r2SCAN with spin-orbit coupling run on NaCl3 in P212121 finished: signed inversion gap at the r2SCAN level (positive if normal, negative if inverted) = 3.08 eV
r2SCAN with spin-orbit coupling run on GeAs₂Te₄ in R-3m finished: signed inversion gap at the r2SCAN level (positive if normal, negative if inverted) = 0.47 eV